Calculated properties

Within DFT (r2SCAN), a Cr dopant on a Zn site (Cr_Zn) in ordered Mg0.125Zn0.875Se [F-43m] (atomically ordered alloy, substitution at the 4b Wyckoff site, 4 neighbouring Se atoms, average site–Se distance 2.47 Å) is found to have a number of unpaired electrons per defect of charge +2 of 2, a number of unpaired electrons per defect of charge +1 of 3, a number of unpaired electrons per defect of charge 0 of 4, a number of unpaired electrons per defect of charge -1 of 5, a μ_Cr in the PAW sphere at defect charge state q = +2 of 2.52 μB and a μ_Cr in the PAW sphere at defect charge state q = +1 of 2.95 μB.